Formula & System & Theory & Remark & -1/-2 transition energy with respect to the valence-band top of monoclinic HfO$_2$ [eV] \\
\hline
oxygen vacancy with added NH near the interface of monoclinic HfO$_2$(001) on amorphous SiO$_2$ & 0.7 Å from interface 1 in m-HfO$_2$ & HSE & one site in one model; a metastable level; the passivant doesn't stay bonded at the defect; this method missed its lab check & 4.56 \\